compound  space group  case  theory  remark  result
NbNi2  -  (001) surface slab, roughly 11 angstroms thick, using the ordered phase's crystallographic axes  EV93  -  work function 4.0 eV
Sc8C3NS3  R-3m  V_C (q = 0), supercell of 30 atoms  DFT-LDA  -  D(E) averaged from about 0.4 eV below to about 0.4 eV above EF 0.446 states/eV per atom
SrCa2Zn2Si2  R-3m  -  DFT (r2SCAN)  -  cell parameter a 4.202 angstrom; c lattice constant 36.14 angstrom
AgMnBr3  C2/m  V_Ag (q = 0), supercell of 30 atoms  DFT (PBEsol)  -  total spin moment ms of the cell 29 μ_B; largest local magnetic moment (spin contribution) 4.381 μ_B
LaNiSiN  P4/nmm  V_Ni (q = 0), 32-atom cell, chemical potentials of the pure elements  r2SCAN+rVV10  -  energy of formation 2.2 eV
Sr2InNbO6  P21/c  Zr_Nb, site fraction 1/4  SOGGA  doubtful: the moment doesn't fit the electron count, so bands are partly filled on this k-mesh  computed largest gap near EF 3.676 eV; computed energy gap between occupied and unoccupied states 0.000 eV
IrCo6Ni5  Cmmm  Ni_Co (q = 0) (next to 4 Co, 2 Ir and 6 Ni), supercell of 36 atoms  DFT (r2SCAN)  -  mean outward relaxation of the nearest neighbours around the defect 0.003 angstrom; greatest distance moved by any host atom 0.021 angstrom
(100)-oriented Ca2Pd2Bi surface  P4/mbm  film thickness 3.9 Å  DFT (PBEsol)  -  computed band gap 0.0 eV
(110)-oriented Ti2CrCo surface  Fm-3m  film thickness 6.3 Å  DFT (PBEsol)  -  surface formation energy 2.6 J/m2
(11-20)-oriented SrNiF6 surface  R-3m  film thickness 10.7 Å  r2SCAN-L  doubtful: it includes the strain energy of another functional's geometry  surface formation energy 0.3 J/m2
Cs5KH4F2  C2/m  -  DSH  -  computed band gap 5.7 eV
(11-20)-oriented FeCoNi2 surface  P-3m1  film thickness 3.7 Å  hybrid DFT (HSE06)  doubtful: it includes the strain energy of another functional's geometry  surface formation energy 1.6 J/m2